crystal & space group & theory & remark & net magnetic moment μ [Bohr magnetons per atom] \\
\hline
LuPt2CdSb2 & P-4m2 & r²SCAN & - & 0.00 \\
Ca2H3Br & R-3m & r2SCAN+rVV10 & - & 0.00 \\
orthorhombic ScO(HCO$_{2}$) & Pmm2, #25 & r²SCAN & - & 0.00 \\
SrHgSn2O6 & Pmn21 & r²SCAN & - & 0.00 \\
orthorhombic Mg1 O4 Ti1 Zn1 & Imma, #74 & HSE06 & - & 0.00 \\
cubic H6 Li2 Ni1 Os1 & Fm$\bar{3}$m, #225 & r²SCAN & - & 0.00 \\
LiAuBi & F-43m & r²SCAN & - & 0.00 \\
NaGeI3 & P1 & r2SCAN+rVV10 & - & 0.00 \\
orthorhombic Ba1 O8 Tl4 V2 & Cmc2$_{1}$, #36 & r²SCAN & - & 0.00 \\
hexagonal Mo1 N4 Nb2 Ti1 & P$\bar{6}$m2, #187 & r²SCAN & - & 0.07 \\
monoclinic Cs2 F1 Nb1 O3 & Cm, #8 & r2SCAN+rVV10 & - & 0.00 \\
orthorhombic Li1 Nd1 O6 Ti2 & Pmc2$_{1}$, #26 & PBEsol & 4f moments left out & 0.00 \\
plumboselite (Pb$_{3}$O$_{2}$(SeO$_{3}$)) & - & r2SCAN+rVV10 & - & 0.00 \\
KInP2S6 & R3 & r2SCAN+rVV10 & - & 0.00 \\
monoclinic cesium arsenate & Cm, #8 & r²SCAN & - & 0.00 \\
Cs2HgCl4 & P21/c & r²SCAN & - & 0.00 \\